Computed values

Crystal	Space group	Method	Result
Cu2GeSeTe2	No. 36	r2SCAN+rVV10	resistivity–mean free path product along the worst axis 895 ×10⁻¹⁶ Ω m²
AgMgSc2	No. 123	r2SCAN meta-GGA	absolute value of the nuclear quadrupole coupling constant of magnesium 3.19 MHz; highest ν_NQR(Mg) 0.958 MHz; Ag-site Vzz -3.40 ×10²¹ V/m²; EFG asymmetry parameter η at the Ag site 0.00
Cu4LaNi	No. 187	r2SCAN meta-GGA	ε2 at 3 eV excluding the intraband (Drude) term 10; ε2 at 5 eV excluding the intraband (Drude) term 6.7
Sr4Pt2Ga3	C2/m	r2SCAN meta-GGA	C44 21.8 GPa; C55 21.2 GPa; C66 27.5 GPa; C15 -0.7 GPa; C25 -4.9 GPa; C35 8.3 GPa